Computed values

Crystal, Symmetry, System, Method, Remark, Result, lab value
TaPt2, Immm, 6 GPa, GGA-PBEsol, -, D(E) averaged from about 0.2 eV below to about 0.2 eV above E_F 0.490 states/eV per atom; ⟨v_F⟩ 6.416 10⁵ m/s, -
Sn2SiGe3, P3m1, -, HSE, -, D(E) averaged from about 0.2 eV below to about 0.2 eV above E_F 0.020 states/eV per atom, -
V2MoRu, P4/mmm, -, GGA-PBEsol, -, D(E) averaged from about 0.2 eV below to about 0.2 eV above E_F 0.495 states/eV per atom; ⟨v_F⟩ 4.618 10⁵ m/s; G_Hill 119.3 GPa; polycrystalline Young's modulus (Hill) 311.0 GPa; C11 410.3 GPa; C12 217.7 GPa, -
TiMoRuPt, Pmmm, -, r²SCAN, -, D(E) averaged from about 0.2 eV below to about 0.2 eV above E_F 0.945 states/eV per atom; ⟨v_F⟩ 4.684 10⁵ m/s; Drude plasma energy ħω_p averaged over directions 6.746 eV; ρ_0λ averaged over transport directions 6.089 10⁻¹⁶ Ω m², -
L12 MnNi3, Pm-3m, -2% uniaxial strain parallel to [110], rVV10+SOC, -, D(E) averaged from about 0.2 eV below to about 0.2 eV above E_F 1.077 states/eV per atom; largest local magnetic moment (spin contribution) 3.083 μB; highest atom-resolved orbital moment m_L in absolute value 0.023 μB, "unstrained MnNi3 (Pm-3m): ordered moment = 3.18 μB (powder, for Mn, ordered, W = 0.905, neutron diffraction)"
Sn2GeSi, P3m1, +0.75% biaxial strain in the (11-20) plane, r²SCAN, -, D(E) averaged from about 0.2 eV below to about 0.2 eV above E_F 0.207 states/eV per atom; ⟨v_F⟩ 4.498 10⁵ m/s; strain energy 0.896 meV atom⁻¹; mean biaxial stress (tension positive) 0.819 GPa, -
Ti3N, P6322, -, GGA-PBEsol, "doubtful: the average over energy may be far from the value at the Fermi level itself, and can even change the other way", D(E) averaged from about 0.2 eV below to about 0.2 eV above E_F 0.580 states/eV per atom, -
HfCu, P4/nmm, -, SOGGA, -, D(E) averaged from about 0.2 eV below to about 0.2 eV above E_F 0.524 states/eV per atom; ⟨v_F⟩ 4.937 10⁵ m/s; G_Hill 63.70 GPa; polycrystalline Young's modulus (Hill) 166.2 GPa; C11 202.1 GPa; C12 99.20 GPa, -